compound; system; method; remark; molecular adsorption energy (negative if bound) [eV]
non-crystalline SiO2 with 4.1 surface OH groups per square nanometer; "bis(ethylcyclopentadienyl)ruthenium adsorbed on a full inhibitor layer of (dimethylamino)dimethyl(3,3,3-trifluoropropyl)silane (bound by SiMe2(C2H4CF3)(NMe2) + H* → SiC5H10F3* + C2H7N; 2.1 per nm²), less one molecule per cell,, 1.45 nm² surface unit cell"; HSE06-D3(BJ)//r2SCAN+rVV10; "not checked against measurements; one patch of a glass that a learned potential made; the slab has a lower form"; -1.20
pristine Cu(111); "tricarbonyl(trimethylenemethane)ruthenium adsorbed on a full inhibitor layer of butyltrihydroxysilane (bound by Si(nBu)(OH)3 → SiC4H11O3* + ½ H2; 5.4 per nm²), 1.48 nm² surface unit cell"; optB88-vdW//r2SCAN+rVV10; "not checked against measurements; the reference layer relaxed to a lower form"; -0.42